1. PrK₃S₃ (R3c, rhombohedral): r²SCAN crystal density 3.00 g/cm3